DFT results

Within HSE06 with spin–orbit coupling, positive charge carriers (holes) in ordered Ba0.25Sr0.75ZrO3 [Pm] is found to have a Seebeck coefficient at 600 K and a carrier concentration of 1e+18 cm⁻³ of 835 μV K⁻¹, a Seebeck coefficient at 600 K and a carrier concentration of 1e+19 cm⁻³ of 636 μV K⁻¹, a Seebeck coefficient at 600 K and a carrier concentration of 1e+20 cm⁻³ of 438 μV K⁻¹ and a Seebeck coefficient at 600 K and a carrier concentration of 1e+21 cm⁻³ of 243 μV K⁻¹. Positive charge carriers (holes) in Cu2SnSe2S [Cmc21] was studied in r2SCAN with spin–orbit coupling (remark: The undoped crystal's own electrons and holes change the coefficient by 10 μV/K or more up to 10¹⁹ per cm³ at 300 K, up to 10²⁰ at 600 K and up to 10²⁰ at 900 K, and the second set's often at heavier doping and lower temperature too. Those values, of which some even have their sign reversed, hang on the gap, and on giving electrons and holes the same relaxation time. r2SCAN usually makes a gap too narrow. HSE06 gives these bands a gap of 0.43 eV), where its Seebeck coefficient at 600 K and a carrier concentration of 1e+18 cm⁻³ equals -71 μV K⁻¹, its Seebeck coefficient at 600 K and a carrier concentration of 1e+19 cm⁻³ equals -35 μV K⁻¹, its Seebeck coefficient at 600 K and a carrier concentration of 1e+20 cm⁻³ equals 194 μV K⁻¹ and its Seebeck coefficient at 600 K and a carrier concentration of 1e+21 cm⁻³ equals 129 μV K⁻¹. Within r2SCAN with spin–orbit coupling, mobile electrons in Sr6Y2Al4O15 [C2] is found to have a Seebeck coefficient at 600 K and a carrier concentration of 1e+18 cm⁻³ of -479 μV K⁻¹, a Seebeck coefficient at 600 K and a carrier concentration of 1e+19 cm⁻³ of -284 μV K⁻¹ and a Seebeck coefficient at 600 K and a carrier concentration of 1e+20 cm⁻³ of -114 μV K⁻¹. Within r2SCAN with spin–orbit coupling, mobile electrons in ZnSnAsP [R3m] (remark: The undoped crystal's own electrons and holes change the coefficient by 10 μV/K or more up to 10¹⁸ per cm³ at 600 K and up to 10¹⁹ at 900 K, and the second set's often at heavier doping and lower temperature too. Those values hang on the gap, and on giving electrons and holes the same relaxation time. r2SCAN usually makes a gap too narrow. HSE06 gives these bands a gap of 0.57 eV) is found to have a Seebeck coefficient at 600 K and a carrier concentration of 1e+18 cm⁻³ of -215 μV K⁻¹, a Seebeck coefficient at 600 K and a carrier concentration of 1e+19 cm⁻³ of -222 μV K⁻¹ and a Seebeck coefficient at 600 K and a carrier concentration of 1e+20 cm⁻³ of -141 μV K⁻¹.